HISS gives Au on a lattice site complexed with a Si self-interstitial in elemental silicon (net spin 0 μB at charge +1 and 1 μB at charge 0) (remark: it has rearranged away from the named sites; one charge is never the lowest (negative U); one vibration describes it poorly; from an extrapolated curve; such barriers missed their lab check, and real ones can be far lower) a classical capture barrier from the configuration-coordinate curves (electron capture at charge +1) of 0.00 eV and a Marcus capture barrier (electron capture at charge +1) of 0.00 eV.

LC-ωPBE-D3(BJ)/SMD//B3LYP-D4 with no outer waters predicts that the aqueous conversion of [Ge(C6H5O3)(OH)3(H2O)] (distorted octahedral, singlet, ligand bound by 1 carbonyl O and 1 phenolic O) to [Ge(C6H5O3)(OH)3] (trigonal bipyramidal, singlet, ligand bound by 1 carbonyl O and 1 phenolic O) (balanced by liquid water; ligand, in any protonation state: maltolate) (remark: not checked against measurements) has a standard Gibbs energy change at 25 °C of -24.7 kJ/mol.

rev-vdW-DF2 predicts that the transition state for diffusion of O into the Mo/Si-terminated tetragonal MoSi2(110) surface (the most weakly bound atom of an adsorbed layer of 5.6 O atoms/nm² (3 per cell), with the others left on the surface, between its most stable site on the surface and that up to 2.15 Å deep) (remark: the saddle leads to a state with another adatom moved) has a largest displacement of a host atom (in the cell, from all its O atoms together) of 1.27 Å and a strain energy of the host lattice (in the cell, from all its O atoms together) of 1.67 eV.

HSE06 hybrid DFT gives P on Al's site in wurtzite AlN in P63mc (net spin 1 μB at charge -3 and 0 μB at charge -4) (remark: one charge is never the lowest (negative U); an unsure charge correction; such values missed their lab check) an emission width at 0 K (hole capture at charge -4) of 0.53 eV.

HSE06 ΔSCF on r2SCAN geometries predicts that an O atom (neighbours Ga at 1.83 Å (which has 4 O), Ga at 1.91 Å (5 O), Zn at 1.91 Å (4 O); 1.79 Å from the defect) at an O vacancy (charge +2; the missing O was bonded to 1 In, 1 Ga and 1 Zn; nearest metals Zn at 1.7 Å, Ga at 1.9 Å, In at 2.3 Å, Ga at 3.5 Å and Ga at 3.8 Å) in amorphous InGaZnO_x (In/Ga/Zn molar ratio 2/3/1) (remark: not checked against measurements; a learned potential made the glass; without the cell's charged background, about 0.2 eV higher per unit of positive charge) has a core-level O 1s binding-energy shift (relative to its element's mean in the defect-free film) of 0.54 eV.

r2SCAN meta-GGA predicts that Ag$_{3}$Sn in Pmmn (D0a structure, axes b < c < a, in shear on (010) along [100], other stresses relaxed) has a strain normal to the plane (at 1.4% shear strain) of 0.0 %, a strain normal to the plane (at 3.5% shear strain) of 0.2 %, a strain normal to the plane (at 7% shear strain) of 0.7 %, a strain normal to the plane (at 8.8% shear strain) of 1.1 %, a strain normal to the plane (at 9.6% shear strain) of 1.4 % and a strain normal to the plane (at 10.5% shear strain) of 1.6 %.

r2SCAN meta-GGA predicts that an In atom (bonded to 5 O; 2.60 Å from the defect) at an O vacancy holding two H (charge +2; as one H on metal and a hydroxyl; the missing O was bonded to 4 In; nearest metals In at 2.0 Å, In at 2.3 Å, In at 2.4 Å, In at 2.9 Å and In at 4.0 Å) in amorphous In$_{2}$O$_{3}$ (remark: such values missed their lab check, which had only other elements; a learned potential made the glass) has a quadrupole coupling C_Q of ¹¹⁵In of -158 MHz and a field-gradient asymmetry η of 0.54.

r2SCAN meta-GGA gives an O atom (bonded to 1 In and 3 Zn; 2.96 Å from the defect) at an O vacancy with one H 4.0 Å away (charge -1; as H on metal; the missing O was bonded to 4 Zn; the metals nearest to the vacant site are In at 1.9 Å, Zn at 2.0 Å, Zn at 2.0 Å, Zn at 2.0 Å and In at 3.2 Å) in indium zinc oxide (amorphous, 1 In per 5 Zn) (remark: not checked against measurements; a learned potential made the glass; it may ionize in a larger cell; metals trap two of the electrons, and in HSE06 such forms are almost never as stable as charge +1; without the cell's charged background, about 0.2 eV higher per unit of positive charge; with the core hole its sign may differ) an initial-state O 1s binding-energy shift (relative to its element's mean in the defect-free film) of -0.04 eV and an initial-state O 1s binding-energy shift (relative to the same atom without the defect) of -0.25 eV.